Crystal & Symmetry & Functional & Result \\
\hline
orthorhombic SrAg$_3$F$_6$ & Cmmm, orthorhombic & r2SCAN & density ρ 5.18 g/cm³; E$_{compound}$ − E$_{competing}$ phases 57 meV per atom; E$_{coh}$ per atom 3.65 eV/atom \\
orthorhombic CsOH (cesium hydroxide) & Cmc2$_1$, orthorhombic & HSE06 & calculated band gap 5.42 eV \\